When AgCuAl2S4 (I-42m) is calculated with DFT (r2SCAN) (remark: signs depend on the cell's orientation), the electrons' part of the Pockels coefficient (r63) is -0.65 pm/V and the electrons' part of the Pockels coefficient (r41) is -0.60 pm/V.

We ran r²SCAN+rVV10 with HSE06 band edges on tetragonal PbTiO3 (100) covered by orthorhombic Bi2O2S (011) (remark: this method missed its lab check) and found that its conduction offset (film less substrate) is -1.42 eV.

When C28H24HgN2O2S2 (P-1) is calculated with r²SCAN+rVV10, the field gradient Vzz (Hg) is -70.4 ×10²¹ V/m² and the field gradient's asymmetry (Hg) is 0.29.

When RbNaOs2O8 (C2/m) is calculated with DFT (r2SCAN), the field gradient Vzz (Os) is 26.8 ×10²¹ V/m², the field gradient's asymmetry (Os) is 0.11, the quadrupole coupling size (Os) is 557 MHz and the highest NQR line (Os) is 279 MHz.